Computed values

RbHg2ScTe4 (rubidium mercury scandium telluride) [No. 23] by PBEsol → directional harmonic mean hole mass ⟨1/m_h*⟩⁻¹ 1.162 m₀
UFe4Si4 [I4/m], +2.4% biaxial strain in the (001) plane by r2SCAN (remark: not the ground state) → magnetic moment 1.18 μB per atom
Ti7FeN2 [Fm-3m] by PBEsol (remark: not the ground state) → compression modulus 174 GPa
Hg2 Se4 Si1 [No. 121] by r2SCAN → formation enthalpy -0.36 eV/atom
ordered Cd0.6Zn0.4S0.8Se0.2 [No. 44] by r2SCAN → formation enthalpy -0.64 eV/atom
Cr1 Cs1 O6 S1 [No. 149] by HSE06 → largest on-site spin moment 1.254 μB
NbV3CN3 [P3m1] by r2SCAN → theoretical density 6.508 g/cm^3, average nearest-neighbor distance ⟨d_NN⟩ 2.105 angstrom, lattice parameter a 2.880 angstrom, cell parameter along the c axis 10.65 angstrom, average distance from the V site to its 6 nearest neighbors 2.099 angstrom
PbSn2ZnSe4 (lead tin zinc selenide) [No. 25], at the lattice parameters of PbSn2ZnS4 by MS0 → computed band-gap energy 0.00 eV